Simulation summary

monoclinic zirconium(IV) oxide (P21/c, No. 14), Ga on the Zr site (GaZr), μ_tot(q = +1) = 2 μB, μ_tot(q = 0) = 1 μB, q = 0 in a metastable atomic configuration
functional: HISS
remark: the same atoms are lower as another defect; from an extrapolated curve; such barriers missed their lab check, and real ones can be far lower
Marcus capture barrier (electron capture at charge +1): 1.77 eV